Computed values

crystal	space group	system	functional	result
Ba3Ge4	#65	-1% biaxial strain in the (001) plane	DFT-r2SCAN	longest Ba bond length in the first coordination shell 3.929 angstrom
BaAgN	#15	+2.4% uniaxial strain along [010]	DFT-r2SCAN	longest Ba bond length in the first coordination shell 2.963 angstrom; mean strain normal to the load axis -0.806 %
Ba2WO5	#62	+1.5% biaxial strain in the (001) plane	DFT-HSE06	longest Ba bond length in the first coordination shell 3.115 angstrom; strain along the (001) plane normal -1.137 %
Ba2UP2O10	#12	+2.25% biaxial strain in the (100) plane	DFT-HSE06	longest Ba bond length in the first coordination shell 3.350 angstrom; strain along the (100) plane normal -1.563 %
BaCu2Se2	#62	-	DFT-r2SCAN	longest Ba bond length in the first coordination shell 3.661 angstrom
BaSrMg2In6	#21	-4.5% biaxial strain in the (001) plane	DFT-r2SCAN	longest Ba bond length in the first coordination shell 3.848 angstrom; strain along the (001) plane normal 3.513 %
Ba2Bi2O7	#12	-3.6% biaxial strain in the (010) plane	DFT-r2SCAN	longest Ba bond length in the first coordination shell 2.774 angstrom; strain along the (010) plane normal 4.501 %